Formula, System, Theory, Remark, Result
Ta(N(CH₃)₂)2 adsorbed on the Si-terminated TaSi₂(101̄2) surface, -, rev-vdW-DF2, -, net Bader charge on the adsorbate 0.25 e; work function change on adsorption (one adsorbate per 1.53 nm²) -1.02 eV; highest harmonic wavenumber of the adsorbate 3004 cm-1
adsorbed WBr on W(110), -, rev-vdW-DF2, "some starts fell apart, so it may be short-lived", net Bader charge on the adsorbate -0.20 e; work function change on adsorption (one adsorbate per 1.14 nm²) 0.40 eV; highest harmonic wavenumber of the adsorbate 264 cm-1
AlMe2(OiPr) adsorbed on bare Cu(111), 0.67 intact molecules per nm², r2SCAN+rVV10, -, net Bader charge on the adsorbate 0.04 e; work function change on adsorption -0.46 eV
SiClCH₃* on mixed Ru/Si-terminated RuSi(110) (CsCl structure), -, rev-vdW-DF2, -, net Bader charge on the adsorbate 0.23 e; work function change on adsorption (one adsorbate per 0.97 nm²) -0.02 eV; highest harmonic wavenumber of the adsorbate 3018 cm-1
AlMe3 adsorbed on bare wurtzite ZnO(10-10), 0.75 intact molecules per nm², r2SCAN+rVV10, "at best metastable, as a reacted form is lower in r2SCAN+rVV10", net Bader charge on the adsorbate 0.26 e; vacuum level shift on adsorption 0.08 eV
"InCl3 adsorbed on bare NiSi(010), in the setting Pnma, whose b is the shortest axis", "coverage 0.89 per nm², intact", r2SCAN+rVV10, "partly dissociated, with a bond stretched by over 18%; the thin slab distorts; the surface is metastable, as it has a lower form; at best metastable, as a reacted form is lower in r2SCAN+rVV10", net Bader charge on the adsorbate -1.27 e; work function change on adsorption -0.10 eV
H₂O₂ adsorbate on Si(111) with a complete Si–H termination layer, 0.87 intact molecules per nm², r2SCAN+rVV10, "at best metastable, as a reacted form is lower in r2SCAN+rVV10", net Bader charge on the adsorbate -0.03 e; vacuum level shift on adsorption 0.03 eV
adsorbed SiH₂Cl on Ru(0001), -, rev-vdW-DF2, "some starts fell apart, so it may be short-lived", net Bader charge on the adsorbate 0.14 e; work function change on adsorption (one adsorbate per 1.02 nm²) -0.04 eV; highest harmonic wavenumber of the adsorbate 1731 cm-1
"O2 adsorbed on bare Si0.5Ge0.5(100), with buckled dimers (p(2×2))", "coverage 0.82 per nm², intact", r2SCAN+rVV10, "one random arrangement of the alloy; at best metastable, as a reacted form is lower in r2SCAN+rVV10", net Bader charge on the adsorbate -1.42 e; vacuum level shift on adsorption 0.43 eV; magnitude of the adsorbate's Hirshfeld spin moment 0.00 μB
Mo(NH₂)(PF₃)₃ on β-Mo₂N(001) with both Mo and N atoms in the terminating layer, -, rev-vdW-DF2, -, net Bader charge on the adsorbate -1.20 e; work function change on adsorption (one adsorbate per 1.62 nm²) 0.87 eV; highest harmonic wavenumber of the adsorbate 3443 cm-1
MoBr3 adsorbed on Mo(110) precovered with 5.3 I per nm², 1.12 nm² cell, rev-vdW-DF2, "the layer rearranges into a higher form than its reference, and a lower one may exist", net Bader charge on the adsorbate -0.74 e; work function change on adsorption 0.80 eV; highest harmonic wavenumber of the adsorbate 230 cm-1
"CH₂CH on Ni-terminated δ-Ni₂Si(100), axes b < a < c", -, rev-vdW-DF2, -, net Bader charge on the adsorbate -0.77 e; work function change on adsorption (one adsorbate per 1.05 nm²) -0.23 eV; highest harmonic wavenumber of the adsorbate 3087 cm-1
Ni(CH₃N(CH₃)CH₂CHN(CH₃)CH₃)Cl₂ surface species on the (111) facet of Ni, -, rev-vdW-DF2, "some starts fell apart, so it may be short-lived", net Bader charge on the adsorbate -0.35 e; work function change on adsorption (one adsorbate per 1.32 nm²) -1.22 eV; highest harmonic wavenumber of the adsorbate 3055 cm-1
cyclo[CH₂CHCHCHCHCH] adsorbate on the Al-terminated (100) surface of RuAl, -, rev-vdW-DF2, -, net Bader charge on the adsorbate -2.13 e; work function change on adsorption (one adsorbate per 1.07 nm²) 0.43 eV; highest harmonic wavenumber of the adsorbate 3030 cm-1
"SO₂ bound to hydroxylated monoclinic HfO₂(1̄11), areal OH densities: terminal 2.3/nm², bridging 2.3/nm²", 0.76 intact molecules per nm², r2SCAN+rVV10, -, net Bader charge on the adsorbate -0.14 e; vacuum level shift on adsorption 0.23 eV
"EtSH adsorbed on fluorinated bixbyite Y2O3(111), with 3.1 bridging F per nm²", 0.52 intact molecules per nm², r2SCAN+rVV10, "at best metastable, as a reacted form is lower in r2SCAN+rVV10", net Bader charge on the adsorbate 0.02 e; vacuum level shift on adsorption -0.41 eV
Rh(PF3)4 adsorbed on Rh(111), -, rev-vdW-DF2, "some starts fell apart, so it may be short-lived", net Bader charge on the adsorbate -0.41 e; work function change on adsorption (one adsorbate per 1.57 nm²) 0.44 eV; highest harmonic wavenumber of the adsorbate 851 cm-1
Al(iPr)3 adsorbed on α-cristobalite SiO2(101) with 4.9 single silanols per nm², "coverage 0.61 per nm², intact", r2SCAN+rVV10, -, net Bader charge on the adsorbate 0.04 e; vacuum level shift on adsorption 0.28 eV
SiH3SiH2SiH2 adsorbed on Si-terminated IrSi(011) (axes b < a < c), -, rev-vdW-DF2, "an adsorbate has partly split; some starts fell apart, so it may be short-lived", net Bader charge on the adsorbate 0.69 e; work function change on adsorption (one adsorbate per 1.57 nm²) -0.22 eV; highest harmonic wavenumber of the adsorbate 2127 cm-1
"SiClF₂(ads) on Si-terminated MoSi₂(112), tetragonal phase", -, rev-vdW-DF2, "some starts fell apart, so it may be short-lived", net Bader charge on the adsorbate -0.30 e; work function change on adsorption (one adsorbate per 1.24 nm²) 0.53 eV; highest harmonic wavenumber of the adsorbate 884 cm-1
ZnEt2 adsorbed on a free sheet of graphene, 0.77 intact molecules per nm², r2SCAN+rVV10, -, net Bader charge on the adsorbate 0.00 e; work function change on adsorption 0.05 eV
"WOCl4 adsorbed on hydroxylated anatase TiO2(001), with 4.7 terminal OH per nm²", "coverage 0.78 per nm², intact", r2SCAN+rVV10, the real surface's reconstruction is left out, net Bader charge on the adsorbate -0.24 e; vacuum level shift on adsorption 0.29 eV
SiH₄ on hydroxylated β-Ga₂O₃(010) carrying 5.8 on-top and 5.8 bridging OH groups per square nanometre, 0.73 intact molecules per nm², r2SCAN+rVV10, -, net Bader charge on the adsorbate 0.03 e; vacuum level shift on adsorption -0.08 eV
N₂H₄ adsorbed on the MeCp-precovered Ir(111) surface (1.9 MeCp/nm²), supercell area of 1.61 nm², rev-vdW-DF2, -, net Bader charge on the adsorbate 0.19 e; work function change on adsorption -0.16 eV; highest harmonic wavenumber of the adsorbate 3378 cm-1
COH adsorbed on the Si-terminated Mo₅Si₃(110) surface, -, rev-vdW-DF2, -, net Bader charge on the adsorbate -0.53 e; work function change on adsorption (one adsorbate per 1.01 nm²) -0.28 eV; highest harmonic wavenumber of the adsorbate 3498 cm-1
AlHMe2 adsorbed on amorphous Al2O3 with 7.2 OH per nm², 0.90 intact molecules per nm², r2SCAN+rVV10, "one small patch, and a learned potential made the glass; the surface is metastable, as it has a lower form; a bond of the surface opens", net Bader charge on the adsorbate 0.04 e; vacuum level shift on adsorption 0.11 eV
atomic H adsorbed on Si-terminated C54-TiSi2(111), -, rev-vdW-DF2, -, net Bader charge on the adsorbate -0.60 e; work function change on adsorption (one adsorbate per 1.36 nm²) -0.01 eV; highest harmonic wavenumber of the adsorbate 1397 cm-1
CH₂CHC adsorbed on the Al-terminated Al₃Ti(110) surface, -, rev-vdW-DF2, -, net Bader charge on the adsorbate -2.24 e; work function change on adsorption (one adsorbate per 1.4 nm²) -0.12 eV; highest harmonic wavenumber of the adsorbate 3018 cm-1
adsorbed CH₂N(CH)CH₂ on Pt(111), -, rev-vdW-DF2, -, net Bader charge on the adsorbate 0.10 e; work function change on adsorption (one adsorbate per 1.29 nm²) -0.85 eV; highest harmonic wavenumber of the adsorbate 3084 cm-1
GeH4 adsorbed on β-Si3N4(0001) with 6.0 NH2 and 6.0 NH per nm², "coverage 0.67 per nm², intact", r2SCAN+rVV10, -, net Bader charge on the adsorbate -0.01 e; vacuum level shift on adsorption 0.18 eV
CH3NCH adsorbed on Al/Sc-terminated Al3Sc(111), -, rev-vdW-DF2, -, net Bader charge on the adsorbate -1.49 e; work function change on adsorption (one adsorbate per 1.16 nm²) -0.42 eV; highest harmonic wavenumber of the adsorbate 3000 cm-1
SiHI₂ adsorbed on the Si-terminated Mo₃Si(110) surface, -, rev-vdW-DF2, "some starts fell apart, so it may be short-lived", net Bader charge on the adsorbate -0.29 e; work function change on adsorption (one adsorbate per 1.35 nm²) -0.03 eV; highest harmonic wavenumber of the adsorbate 2056 cm-1